crystal & space group & system & theory & remark & result \\
\hline
AgPdRhTi & Pmmm, no. 47 & - & PET-MAD-S 1.6 (machine-learned potential) & without LO-TO splitting & highest Γ-point phonon frequency 228 cm⁻¹ \\
SnLi$_{3}$ & Fm$\bar{3}$m, no. 225 & at 3 GPa & HSEsol & - & lowest q = 0 optical phonon frequency ν$_{opt}$ (minus sign if imaginary) 246.1 cm⁻¹ \\
InRbS$_{2}$ & I$\bar{4}$m2, no. 119 & - & r²SCAN & - & directional harmonic mean hole mass ⟨1/m$_{h}$*⟩⁻¹ 1.304 m_e \\
Al$_{3}$IrTi & P3m1, no. 156 & - & r²SCAN & - & DOS near E$_{F}$ (about ±0.2 eV) 0.535 states/eV per atom; direction-averaged Drude plasma frequency 3.646 eV; Drude ħω_p (ab-plane component) 3.047 eV; intraband plasma energy for polarisation parallel to the c axis 4.617 eV; direction-averaged ρλ 15.57 10⁻¹⁶ Ω m²; ρ$_{0λ}$ within the basal plane 19.09 10⁻¹⁶ Ω m² \\